Calculated properties

Crystal & Space group & Theory & Remark & Formation energy by the RPA [eV per atom] \\
\hline
beta-BaZn2As2 & I4/mmm & the RPA on formation and cohesion (on PBEsol's orbitals) & from grey As & -0.78 \\